DFT results

## (101) surface of α-cristobalite SiO$_2$ with 4.9 Q³ silanols/nm², band of the bend of OH bonded to Si (mixed with the motion of the slab's own bonds; the lower in wavenumber of 2 such; 2 modes per cell) at the reacting site after the step O-SiMe3* + ZrCl4 → O-ZrCl3* + SiMe3Cl (earlier: SiMe3(NMe2) binds at O-H and loses NMe2 as HNMe2), 1.6 nm² cell
rev-vdW-DF2 results
remark: not checked against measurements; the product may have lower forms; less sure, as it couples to atoms that were held
IR intensity per cell from the dynamic dipole normal to the surface: 98 km/mol

## β-Si3N4(0001) with 6.0 NH2 and 6.0 NH per nm², band of the Ru-N stretch of NH bonded to Ru and Si (mixed with the skeletal bend at Si bonded to four N; one mode per cell) at the reacting site after the step N-H* + Ru(EtCp)(dmpd) → N-Ru(EtCp)* + Hdmpd (dmpd = 2,4-dimethylpentadienyl), 1.5 nm² cell
DFT-PBEsol results
remark: not checked against measurements; the product may have lower forms; less sure, as it couples to atoms that were held; rough, from few k-points
infrared band strength per cell, summed over the two in-plane axes: 10 km/mol